cubic GaAs, substitutional Mg on the Ga site next to substitutional S on the As site, charge 0, atom: As with 3 Ga at 2.42 to 2.43 Å and 1 Mg at 2.55 Å, 2.5 Å from the defect by r2SCAN ΔSCF (remark: such values missed their lab check; one k-point can split like atoms by about 0.3 eV) => As 3d core-level shift (CLS) referenced to the ideal bulk crystal -0.43 eV, initial-state As 3d binding-energy shift with respect to the pristine crystal -0.52 eV, final-state term of the As 3d CLS (referenced to the defect-free bulk) 0.09 eV